Q: What does ωB97X-D3(BJ) give for gaseous IrOBr4 (name: tetrabromooxoiridium)?
A: The largest Br-Ir-O angle is 117 degrees.